First-principles data

formula, system, functional, remark, result
Si dangling bond with two C back-bonds and one N back-bond near the nitridated SiO2/4H-SiC(11-20) interface, "0.6 Å into the 4H-SiC from interface 1, total charge 0, reaction: Si• + H2O → Si-OH + H", HSE06, one path at one site in one model; the bonds that change differ from those named; the reactants have a lower arrangement; not checked against measurements, activation barrier in the forward direction 0.88 eV; ΔE = E_final − E_initial -0.02 eV
an O vacancy near the interface of orthorhombic Hf0.5Zr0.5O2(100) on amorphous Al2O3, "2.3 Å into the amorphous Al2O3 from interface 1, total charge 0, reaction: the O vacancy + H2 → 2 H on its cations", r²SCAN, one path at one site in one model; not checked against measurements, activation barrier in the forward direction 0.82 eV; backward barrier 2.09 eV; ΔE = E_final − E_initial -1.26 eV
N vacancy close to the SiO2/Al0.25Ga0.75N interface for the two polar orientations of Al0.25Ga0.75N, "3.9 Å into the Al0.25Ga0.75N from interface 1, the metal face, (0001), of Al0.25Ga0.75N against SiO2, total charge +2, reaction: H in the N vacancy → the vacancy + H on a nearby anion", HISS, one path at one site in one model; not checked against measurements, activation barrier in the forward direction 2.38 eV
Al2SiO5/GaN(0001) interface with a nearby nitrogen vacancy, "6.2 Å into the GaN from interface 2, the N face, (000-1), of GaN against Al2SiO5, total charge +1, reaction: the N vacancy + H2 → 2 H on its cations", HSE06, one path at one site in one model; the H2 is bound to the site; the start is hardly a minimum; not checked against measurements, activation barrier in the forward direction 0.00 eV; ΔE = E_final − E_initial -1.92 eV
normal Si-O bond close to the Si(001)/Al2O3 interface, "0.0 Å into the Si from interface 1, the upper (001) face of Si against Al2O3, total charge 0, reaction: Si-O + HF → Si-F + H-O", r²SCAN, one path at one site in one model; not checked against measurements, activation barrier in the forward direction 2.32 eV; backward barrier 0.97 eV; ΔE = E_final − E_initial 1.35 eV
As(Ga)3 dangling-bond defect near the GaAs(110)/HfO2 interface, "1.2 Å into the GaAs from interface 2, the lower (110) face of GaAs against HfO2, total charge +1, reaction: As-H → bare As + H in a nearby bond", HISS, "one path at one site in one model; the bonds that change differ from those named; a carrier stays in the bands, so the reacting atoms have another charge; not checked against measurements", activation barrier in the forward direction 1.66 eV; backward barrier 1.66 eV; ΔE = E_final − E_initial 0.00 eV
Ga dangling bond with two As and one O back-bond near the Al2O3/cation-terminated In0.5Ga0.5As(001) interface, "0.5 Å into the In0.5Ga0.5As from interface 2, the lower cation-terminated (001) face of In0.5Ga0.5As against Al2O3, total charge 0, reaction: Ga• + H2S → Ga-SH + H", RPBE, "one path at one site in one model; the released atom ends up bonded, not free; not checked against measurements", activation barrier in the forward direction 0.96 eV
"arsenic dangling bond backed by two Ga atoms and one As atom, near an Al2O3/GaAs(001) (As-terminated) interface", "1.2 Å into the GaAs from interface 1, the upper As-terminated (001) face of GaAs against Al2O3, total charge -1, reaction: As-H + H in a bond of the channel → bare As + H2", r²SCAN, one path at one site in one model; the bonds that change differ from those named; not checked against measurements, activation barrier in the forward direction 1.35 eV; backward barrier 1.27 eV; ΔE = E_final − E_initial 0.08 eV
a Ge dangling bond (backed by two Si and one Ge) near the interface of SiO2 on relaxed Si0.75Ge0.25(001), "0.9 Å into the Si0.75Ge0.25 from interface 1, total charge 0, reaction: Ge-H → bare Ge + H in a nearby bond", HISS, "one path at one site in one model; more than one step, with one saddle converged; the same calculation in HSE06 missed its lab check", activation barrier in the forward direction 2.46 eV
a regular Si-Si bond near the interface of SiO2 on relaxed Si0.25Ge0.75(001), "0.7 Å into the Si0.25Ge0.75 from interface 2, total charge 0, reaction: Si-Si + NH3 → Si-NH2 + H-Si", r2SCAN+rVV10, one path at one site in one model; an end point may not be fully relaxed; the path dips below its start; not checked against measurements, activation barrier in the forward direction 1.84 eV; ΔE = E_final − E_initial -0.26 eV
Si dangling bond backed by two O and one Si near the SiO2/Si(110) interface, "1.4 Å into the amorphous SiO2 from interface 1, total charge 0, reaction: among the atoms of Si• + H2S, a step that breaks S-H and forms Si-H", LC-ωPBE, one path at one site in one model; a more direct path may be much lower; the reactants have a lower arrangement; not checked against measurements, activation barrier in the forward direction 0.31 eV
"near-interface N dangling bond with mixed back bonds (two Ga, one Al) for Si3N4 on polar-oriented Al0.25Ga0.75N", "0.8 Å into the Al0.25Ga0.75N from interface 2, the N face, (000-1), of Al0.25Ga0.75N against Si3N4, total charge 0, reaction: N-H → bare N + H on a nearby anion", HSE06, one path at one site in one model; not checked against measurements, activation barrier in the forward direction 1.86 eV; backward barrier 0.92 eV; ΔE = E_final − E_initial 0.94 eV
"germanium dangling bond with two Ge neighbors and one O neighbor, near the interface between Ge(001) and HfO2", "0.4 Å into the Ge from interface 2, the lower (001) face of Ge against HfO2, total charge -1, reaction: Ge-H + H in a bond of the channel → bare Ge + H2", HISS, one path at one site in one model; the bonds that change differ from those named; may include a change elsewhere in the stack; the reactants have a lower arrangement; not checked against measurements, activation barrier in the forward direction 0.93 eV
a Ge dangling bond (backed by two O and one Ge) near the interface of GeO2 on Ge(001) (model 2), "1.1 Å into the amorphous GeO2 from interface 1, total charge 0, reaction: Ge-H → H in one of that atom's back bonds", HISS, one path at one site in one model; the bonds that change differ from those named; not checked against measurements, activation barrier in the forward direction 2.14 eV; backward barrier 1.26 eV; ΔE = E_final − E_initial 0.88 eV
Si dangling bond with three Si back-bonds in the near-interface region of Si(001) covered by HfO2, "0.7 Å into the Si from interface 2, the lower (001) face of Si against HfO2, total charge 0, reaction: Si-H + H2O → Si-OH + H2", RPBE, "one path at one site in one model; an end point may not be fully relaxed; more than one step, with one saddle converged; not checked against measurements", activation barrier in the forward direction 0.57 eV
an O vacancy near the interface of amorphous SiO2 on β-Ga2O3(-201), "6.1 Å into the β-Ga2O3 from interface 1, total charge +1, reaction: H in the O vacancy → the vacancy + H on a nearby anion", HSE06, one path at one site in one model; not checked against measurements, activation barrier in the forward direction 1.76 eV; backward barrier 1.03 eV; ΔE = E_final − E_initial 0.73 eV
"V_O near the SiO2/Si0.5Ge0.5(001) interface, Si0.5Ge0.5 strained to Si", "0.9 Å into the Si0.5Ge0.5 from interface 1, total charge 0, reaction: among the atoms of Si-Si + NH3, a step that breaks N-H and forms Si-H", r²SCAN, one path at one site in one model; a more direct path may be much lower; not checked against measurements, activation barrier in the forward direction 0.42 eV; backward barrier 0.86 eV
N vacancy close to the SiO2/GaN interface for the two polar orientations of GaN, "0.7 Å into the GaN from interface 2, the N face, (000-1), of GaN against SiO2, total charge +1, reaction: among the atoms of the N vacancy + H2, a step that breaks Ga-H and Si-H and forms Ga-H and Si-H", r²SCAN, one path at one site in one model; a more direct path may be much lower; not checked against measurements, activation barrier in the forward direction 0.93 eV
V_N near the interface of coherently strained Al0.25Ga0.75N on GaN(0001), "0.9 Å into the GaN from interface 2, the N face, (000-1), of GaN against Al0.25Ga0.75N, total charge +1, reaction: the N vacancy + H2 → 2 H on its cations", HSE06, one path at one site in one model; the H2 is bound to the site; not checked against measurements, activation barrier in the forward direction 0.19 eV; backward barrier 1.84 eV; ΔE = E_final − E_initial -1.65 eV
non-defective O atom near the interface of amorphous Al2O3 on SnO(001), "3.8 Å into the amorphous Al2O3 from interface 2, total charge +1, reaction: O-H → H on another O, sought towards the channel's middle", r2SCAN+rVV10, one path at one site in one model; not checked against measurements, activation barrier in the forward direction 1.05 eV; backward barrier 1.34 eV; ΔE = E_final − E_initial -0.29 eV
normal Si-O bond close to the Si(001)/HfSiO4 interface, "0.1 Å into the Si from interface 1, the upper (001) face of Si against HfSiO4, total charge 0, reaction: Si-O + HF → Si-F + H-O", RPBE, one path at one site in one model; no saddle lies above both ends; not checked against measurements, activation barrier in the forward direction 1.67 eV
O vacancy in the near-interface region of amorphous Al2O3 on a single WSe2 layer, "2.1 Å into the amorphous Al2O3 from interface 1, total charge +1, reaction: H in the O vacancy → the vacancy + H on a nearby anion", HSE06+D3(BJ), one path at one site in one model; may include a change elsewhere in the stack; the reactants have a lower arrangement; not checked against measurements, activation barrier in the forward direction 2.30 eV; ΔE = E_final − E_initial 2.24 eV
missing oxygen atom near the interface of o-Hf0.5Zr0.5O2(100) on a-SiO2, "1.8 Å into the amorphous SiO2 from interface 1, total charge 0, reaction: Si-Si + HF → Si-F + H-Si", r²SCAN, one path at one site in one model; an end point may not be fully relaxed; may include a change elsewhere in the stack; not checked against measurements, activation barrier in the forward direction 1.64 eV
Ge dangling bond with three Ge back-bonds in the near-interface region of Ge(001) covered by SiO2, "1.1 Å into the Ge from interface 2, total charge +1, reaction: Ge-H + H in a bond of the channel → bare Ge + H2", HSE06, one path at one site in one model; not checked against measurements, activation barrier in the forward direction 0.93 eV
regular bond between Al and O near the interface of amorphous Al2O3 on monolayer MoS2, "2.1 Å into the amorphous Al2O3 from interface 1, total charge 0, reaction: among the atoms of Al-O + HF, a step that breaks Al-O, Al-O, Al-O and O-H and forms Al-O, Al-O and O-H", HSE06+D3(BJ), one path at one site in one model; a more direct path may be much lower; may include a change elsewhere in the stack; not checked against measurements, activation barrier in the forward direction 0.49 eV; backward barrier 0.83 eV
a regular O atom near the interface of amorphous HfO2 on amorphous InGaZnO4, "5.6 Å into the amorphous HfO2 from interface 2, total charge +1, reaction: O-H → H on another O, sought towards the channel's middle", r²SCAN, one path at one site in one model; not checked against measurements, activation barrier in the forward direction 1.11 eV; backward barrier 1.53 eV; ΔE = E_final − E_initial -0.43 eV
an O vacancy near the interface of amorphous Al2O3 on amorphous SiO2, "6.1 Å into the amorphous SiO2 from interface 1, total charge 0, reaction: among the atoms of Si-Si + H2O, a step that breaks O-H and forms Si-H", HISS, "one path at one site in one model; a more direct path may be much lower; may include a change elsewhere in the stack; the start is hardly a minimum; the top is that of the reactants' approach, before the bond breaks; the bond breaks after this top; not checked against measurements", activation barrier in the forward direction 0.01 eV
O vacancy close to the interface of a HfO2/SiO2 gate stack on Si0.5Ge0.5(001) biaxially strained to match Si, "1.1 Å into the amorphous SiO2 from interface 1, the upper (001) face of Si0.5Ge0.5 against SiO2, total charge 0, reaction: Si-Si + H2O → Si-OH + H-Si", HISS, one path at one site in one model; may include a change elsewhere in the stack; not checked against measurements, activation barrier in the forward direction 0.37 eV; backward barrier 3.12 eV; ΔE = E_final − E_initial -2.75 eV
a Ga dangling bond (backed by two Sb and one O) near the interface of Al2O3 on Ga-terminated GaSb(001), "0.2 Å into the GaSb from interface 1, the upper cation-terminated (001) face of GaSb against Al2O3, total charge 0, reaction: Ga• + H2O → Ga-OH + H", RPBE, "one path at one site in one model; more than one step, with one saddle converged; the released atom ends up bonded, not free; the reactants have a lower arrangement; not checked against measurements", activation barrier in the forward direction 0.41 eV
Si dangling bond back-bonded to three N atoms near the Si3N4/GaN(1-100) interface, "4.5 Å into the amorphous Si3N4 from interface 1, total charge 0, reaction: Si• + H2 → Si-H + H", r²SCAN, "one path at one site in one model; the released atom ends up bonded, not free; not checked against measurements", activation barrier in the forward direction 0.45 eV
regular La-O bonding site near the all-amorphous interface of La2O3 on HfO2, "0.9 Å into the amorphous HfO2 from interface 1, total charge 0, reaction: La-O + H2 → La-H + H-O", RPBE, one path at one site in one model; the H2 is bound to the site; not checked against measurements, activation barrier in the forward direction 0.44 eV; backward barrier 0.26 eV; ΔE = E_final − E_initial 0.18 eV
two-Si-backed N dangling-bond trap near the Si3N4-on-Si(001) interface, "1.6 Å into the amorphous Si3N4 from interface 1, total charge +1, reaction: N-H → bare N + H in a nearby bond", HSE06, "one path at one site in one model; the bonds that change differ from those named; a carrier stays in the bands, so the reacting atoms have another charge; not checked against measurements", activation barrier in the forward direction 2.44 eV